| Compound | Symmetry | Functional | Photodetector bandwidth [GHz] | Bandwidth-efficiency product [GHz] | Photocurrent density at saturation [A/cm²] | QE at 355 nm [%] |
|---|---|---|---|---|---|---|
| Sr<sub>2</sub>Bi<sub>2</sub>S<sub>5</sub> | P-3m1, trigonal | a photodiode's simulation (drift-diffusion, with HSE06's gap and AMSET on r2SCAN's bands) | 0.71 | 0.71 | 110.8 | 100 |